DFT results

a single fluorine adatom on a bare RuAl(110) surface was studied in rev-vdW-DF2, where its minimum adatom–Al distance in the ground-state adsorption geometry equals 1.96 Å, its adatom height at the lowest-energy site, relative to the outermost atom of the clean surface equals 1.41 Å, its Bader charge at the lowest-energy site equals -0.92 e and its adatom local spin magnetic moment, magnitude, by Hirshfeld analysis at the energetically most favourable site equals 0.00 Bohr magnetons.